Simulation summary

We ran DFT-r2SCAN on Ga₃Ru₈V₄Si (Pmmm, no. 47) and found that its near-Fermi-level density of states (DOS, window half-width ≈ 0.4 eV) is 0.509 states/eV per atom.

We ran DFT-r2SCAN on MnGe2 (P4/mmm) (spins alternating (110) planes) and found that its near-Fermi-level density of states (DOS, window half-width ≈ 0.4 eV) is 0.545 states/eV per atom, its max. atomic spin moment ms is 2.854 μB and its energy relative to the FM-initialized state is -50.70 meV per Mn atom.

We ran DFT-r2SCAN on Cu₂Pd₈Fe (C2/m, no. 12) (-1% (001) biaxial strain) and found that its near-Fermi-level density of states (DOS, window half-width ≈ 0.4 eV) is 0.805 states/eV per atom, its spin polarization near the Fermi level is -28.00 %, its max. atomic spin moment ms is 3.621 μB, its elastic strain energy is 2.402 meV/atom and its average in-plane normal stress (+ tensile, − compressive) is -2.642 GPa.

When Cu₃Ag₄Co (Pm, no. 6) is calculated with DFT-PBEsol, the near-Fermi-level density of states (DOS, window half-width ≈ 0.4 eV) is 0.565 states/eV per atom and the max. atomic spin moment ms is 1.599 μB.

When In₆Au₂Pd (C2/m, no. 12) (Immm site ordering) is calculated with EV93, the near-Fermi-level density of states (DOS, window half-width ≈ 0.4 eV) is 0.347 states/eV per atom.

We ran rev-vdW-DF2 on Sn₃MoSe₈ (P3m1, no. 156) (remark: doubtful: the average over energy may be far from the value at the Fermi level itself, and can even change the other way) and found that its near-Fermi-level density of states (DOS, window half-width ≈ 0.4 eV) is 0.348 states/eV per atom.

When CrPt3Se8 (C2/m) is calculated with BEEF-vdW, the near-Fermi-level density of states (DOS, window half-width ≈ 0.4 eV) is 0.263 states/eV per atom, the spin polarization near the Fermi level is 15.61 % and the max. atomic spin moment ms is 2.822 μB.

We ran vdW-DF3-opt2 on TiSe (Pnma) and found that its near-Fermi-level density of states (DOS, window half-width ≈ 0.4 eV) is 0.647 states/eV per atom.

We ran N12 on PtPd2Cu9 (I4/mmm) (I4/mmm order with 56% unlike pairs) and found that its near-Fermi-level density of states (DOS, window half-width ≈ 0.4 eV) is 0.329 states/eV per atom.

We ran SOGGA on CdZnZr₄N (P1̄, no. 2) and found that its near-Fermi-level density of states (DOS, window half-width ≈ 0.4 eV) is 0.780 states/eV per atom.

We ran DFT-PBEsol on ZrMn2Zn3 (P4/mmm) (-3% biaxial strain in the (001) plane) and found that its near-Fermi-level density of states (DOS, window half-width ≈ 0.4 eV) is 0.677 states/eV per atom, its max. atomic spin moment ms is 3.203 μB, its elastic strain energy is 5.426 meV/atom and its average in-plane normal stress (+ tensile, − compressive) is -1.996 GPa.

When Au₇PdCu (P3̄1c, no. 163) is calculated with DFT-PBEsol, the near-Fermi-level density of states (DOS, window half-width ≈ 0.4 eV) is 0.337 states/eV per atom.